When a neutral Al-on-In antisite defect (AlIn) (site 2 of 2) in In6AlSb7 in R3 (42-atom cell, from the pure elements) is calculated with PET-OMat-S (machine-learned potential), the formation energy is 0.00 eV.
We ran r2SCAN meta-GGA on the HfNb5C4(100) surface in C2/m (13.2 Å film) and found that its density of states within about 0.2 eV of the Fermi level is 0.528 states/eV per atom.